First-principles data

r2SCAN+rVV10 gives a free-standing (001) slab of polar orthorhombic (Pca21) Hf₀.₅Zr₀.₅O₂ with 6 cation layers (polar axis c, Hf and Zr in alternate planes, 1×2 cell, with 2 × (OH⁻ added on the positive face and H⁺ added on the negative face), doped with 2 Gd for Hf and 1 O vacancy per 53 Å² cell, dopants in the middle layers) (remark: not checked against measurements; the doped film is only metastable) a mean bond-vector displacement upon doping in cation plane 1, counted from the positive polarization face of 0.04 Å, a mean bond-vector displacement upon doping in cation plane 2, counted from the positive polarization face of 0.05 Å, a mean bond-vector displacement upon doping in cation plane 3, counted from the positive polarization face of 0.18 Å, a mean bond-vector displacement upon doping in cation plane 4, counted from the positive polarization face of 0.38 Å, a mean bond-vector displacement upon doping in cation plane 5, counted from the positive polarization face of 0.36 Å and a mean bond-vector displacement upon doping in cation plane 6, counted from the positive polarization face of 0.18 Å.
r2SCAN+rVV10 predicts that a free-standing (001) slab of polar orthorhombic (Pca21) Hf₀.₅Zr₀.₅O₂ with 6 cation layers (polar axis c, Hf and Zr in alternate planes, 1×2 cell, with 2 × (OH⁻ added on the positive face and H⁺ added on the negative face), doped with 1 Ca for Hf and 1 O vacancy per 53 Å² cell, dopants in the outermost cation layer at the polarization's negative face) (remark: not checked against measurements) has a mean bond-vector displacement upon doping in cation plane 1, counted from the positive polarization face of 0.00 Å, a mean bond-vector displacement upon doping in cation plane 2, counted from the positive polarization face of 0.01 Å, a mean bond-vector displacement upon doping in cation plane 3, counted from the positive polarization face of 0.02 Å, a mean bond-vector displacement upon doping in cation plane 4, counted from the positive polarization face of 0.06 Å, a mean bond-vector displacement upon doping in cation plane 5, counted from the positive polarization face of 0.27 Å and a mean bond-vector displacement upon doping in cation plane 6, counted from the positive polarization face of 0.64 Å.
r2SCAN+rVV10 gives a free-standing (101) slab of tetragonal (P42/nmc) Hf₀.₅Zr₀.₅O₂ with 6 cation layers (indexed on a 3.6 × 3.6 × 5.2 Å cell, Hf and Zr in alternate planes, bare, doped with 1 Zn for Hf and 1 O vacancy per 45 Å² cell, dopants in the second cation layer) (remark: not checked against measurements; the doped film is only metastable) a mean bond-vector displacement upon doping in cation plane 1 from the face nearest the dopants of 0.51 Å, a mean bond-vector displacement upon doping in cation plane 2 from the face nearest the dopants of 0.33 Å, a mean bond-vector displacement upon doping in cation plane 3 from the face nearest the dopants of 0.10 Å, a mean bond-vector displacement upon doping in cation plane 4 from the face nearest the dopants of 0.02 Å, a mean bond-vector displacement upon doping in cation plane 5 from the face nearest the dopants of 0.01 Å and a mean bond-vector displacement upon doping in cation plane 6 from the face nearest the dopants of 0.01 Å.
r2SCAN+rVV10 predicts that a freestanding (110)-oriented rutile GeO₂ (P42/mnm) film 6 cation layers thick (2×1 cell, bare, doped with 1 Hf for Ge per 36 Å² cell, dopants in the second cation layer) (remark: not checked against measurements) has a mean bond-vector displacement upon doping in cation plane 1 from the face nearest the dopants of 0.05 Å, a mean bond-vector displacement upon doping in cation plane 2 from the face nearest the dopants of 0.09 Å, a mean bond-vector displacement upon doping in cation plane 3 from the face nearest the dopants of 0.02 Å, a mean bond-vector displacement upon doping in cation plane 4 from the face nearest the dopants of 0.01 Å, a mean bond-vector displacement upon doping in cation plane 5 from the face nearest the dopants of 0.00 Å and a mean bond-vector displacement upon doping in cation plane 6 from the face nearest the dopants of 0.01 Å.
r2SCAN+rVV10 predicts that a free-standing (101) film of 6 cation layers cut from tetragonal (P42/nmc) HfO2 (indexed on a 3.6 × 3.6 × 5.2 Å cell, bare, doped with 1 Al for Hf and 1 F for O per 45 Å² cell, dopants in the outermost cation layer) (remark: not checked against measurements; the doped film is only metastable) has a mean bond-vector displacement upon doping in cation plane 1 from the face nearest the dopants of 0.44 Å, a mean bond-vector displacement upon doping in cation plane 2 from the face nearest the dopants of 0.16 Å, a mean bond-vector displacement upon doping in cation plane 3 from the face nearest the dopants of 0.05 Å, a mean bond-vector displacement upon doping in cation plane 4 from the face nearest the dopants of 0.02 Å, a mean bond-vector displacement upon doping in cation plane 5 from the face nearest the dopants of 0.01 Å and a mean bond-vector displacement upon doping in cation plane 6 from the face nearest the dopants of 0.00 Å.
r2SCAN+rVV10 predicts that a vacuum-separated ZrO₂ (1̄11) slab containing 6 cation layers and constructed from the monoclinic structure (space group P21/c) (bare, doped with 1 Ce for Zr per 44 Å² cell, dopants in the middle layers) (remark: not checked against measurements) has an average bond-vector distortion on doping, cation layer 1 from the surface, two-face average of 0.01 Å, an average bond-vector distortion on doping, cation layer 2 from the surface, two-face average of 0.02 Å and an average bond-vector distortion on doping, cation layer 3 from the surface, two-face average of 0.07 Å.
r2SCAN+rVV10 predicts that a vacuum-separated Hf₀.₅Zr₀.₅O₂ (001) slab containing 6 cation layers and constructed from the monoclinic structure (space group P21/c) (Hf and Zr in alternate planes, 2×1 cell, bare, doped with 2 Y for Hf and 1 O vacancy per 53 Å² cell, dopants in the middle layers) (remark: not checked against measurements) has an average change in bond vectors upon doping, cation layer 1 counted from the side whose vacuum level is higher before doping of 0.23 Å, an average change in bond vectors upon doping, cation layer 2 counted from the side whose vacuum level is higher before doping of 0.30 Å, an average change in bond vectors upon doping, cation layer 3 counted from the side whose vacuum level is higher before doping of 0.46 Å, an average change in bond vectors upon doping, cation layer 4 counted from the side whose vacuum level is higher before doping of 0.25 Å, an average change in bond vectors upon doping, cation layer 5 counted from the side whose vacuum level is higher before doping of 0.08 Å and an average change in bond vectors upon doping, cation layer 6 counted from the side whose vacuum level is higher before doping of 0.04 Å.
r2SCAN+rVV10 gives a free-standing (001) slab of polar orthorhombic (Pca21) ZrO₂ with 6 cation layers (polar axis c, 1×2 cell, with 2 × (OH⁻ added on the positive face and H⁺ added on the negative face), doped with 1 La for Zr and 1 F for O per 53 Å² cell, dopants in the outermost cation layer at the polarization's negative face) (remark: not checked against measurements) a mean bond-vector displacement upon doping in cation plane 1, counted from the positive polarization face of 0.00 Å, a mean bond-vector displacement upon doping in cation plane 2, counted from the positive polarization face of 0.01 Å, a mean bond-vector displacement upon doping in cation plane 3, counted from the positive polarization face of 0.02 Å, a mean bond-vector displacement upon doping in cation plane 4, counted from the positive polarization face of 0.05 Å, a mean bond-vector displacement upon doping in cation plane 5, counted from the positive polarization face of 0.18 Å and a mean bond-vector displacement upon doping in cation plane 6, counted from the positive polarization face of 0.33 Å.
r2SCAN+rVV10 gives anatase TiO₂ (101) (bulk I41/amd, free-standing slab, 6 cation layers) (2×1 cell, bare, doped with 2 Sm for Ti and 1 O vacancy per 39 Å² cell, dopants in the second cation layer) (remark: not checked against measurements) a mean bond-vector displacement upon doping in cation plane 1 from the face nearest the dopants of 0.43 Å, a mean bond-vector displacement upon doping in cation plane 2 from the face nearest the dopants of 0.81 Å, a mean bond-vector displacement upon doping in cation plane 3 from the face nearest the dopants of 0.28 Å, a mean bond-vector displacement upon doping in cation plane 4 from the face nearest the dopants of 0.07 Å, a mean bond-vector displacement upon doping in cation plane 5 from the face nearest the dopants of 0.03 Å and a mean bond-vector displacement upon doping in cation plane 6 from the face nearest the dopants of 0.01 Å.
r2SCAN+rVV10 gives a vacuum-separated Hf₀.₅Zr₀.₅O₂ (001) slab containing 6 cation layers and constructed from the monoclinic structure (space group P21/c) (Hf and Zr in alternate planes, 2×1 cell, bare, doped with 1 Sr for Hf and 1 O vacancy per 53 Å² cell, dopants in the second cation layer at the face with the lower vacuum level before doping) (remark: not checked against measurements; includes a lasting rearrangement of the host) an average change in bond vectors upon doping, cation layer 1 counted from the side whose vacuum level is higher before doping of 0.01 Å, an average change in bond vectors upon doping, cation layer 2 counted from the side whose vacuum level is higher before doping of 0.02 Å, an average change in bond vectors upon doping, cation layer 3 counted from the side whose vacuum level is higher before doping of 0.05 Å, an average change in bond vectors upon doping, cation layer 4 counted from the side whose vacuum level is higher before doping of 0.14 Å, an average change in bond vectors upon doping, cation layer 5 counted from the side whose vacuum level is higher before doping of 0.57 Å and an average change in bond vectors upon doping, cation layer 6 counted from the side whose vacuum level is higher before doping of 0.81 Å.
r2SCAN+rVV10 gives a free-standing (0001) film of 7 cation layers cut from α (corundum, R-3c) Al2O3 (indexed on a 4.8 × 4.8 × 13.0 Å cell, 2×2 cell, bare, doped with 2 Mg for Al and 1 O vacancy per 78 Å² cell, dopants in the second cation layer) (remark: not checked against measurements) a mean bond-vector displacement upon doping in cation plane 1 from the face nearest the dopants of 0.22 Å, a mean bond-vector displacement upon doping in cation plane 2 from the face nearest the dopants of 0.22 Å, a mean bond-vector displacement upon doping in cation plane 3 from the face nearest the dopants of 0.13 Å, a mean bond-vector displacement upon doping in cation plane 4 from the face nearest the dopants of 0.03 Å, a mean bond-vector displacement upon doping in cation plane 5 from the face nearest the dopants of 0.01 Å and a mean bond-vector displacement upon doping in cation plane 6 from the face nearest the dopants of 0.00 Å.
r2SCAN+rVV10 gives a free-standing (100) film of 6 cation layers cut from polar orthorhombic (Pca21) ZrO2 (polar axis c, 1×2 cell, bare, doped with 1 Al for Zr and 1 interstitial H per 51 Å² cell, dopants in the second cation layer) (remark: not checked against measurements; the doped film is only metastable) a mean bond-vector displacement upon doping in cation plane 1 from the face nearest the dopants of 0.33 Å, a mean bond-vector displacement upon doping in cation plane 2 from the face nearest the dopants of 0.30 Å, a mean bond-vector displacement upon doping in cation plane 3 from the face nearest the dopants of 0.06 Å, a mean bond-vector displacement upon doping in cation plane 4 from the face nearest the dopants of 0.03 Å, a mean bond-vector displacement upon doping in cation plane 5 from the face nearest the dopants of 0.02 Å and a mean bond-vector displacement upon doping in cation plane 6 from the face nearest the dopants of 0.01 Å.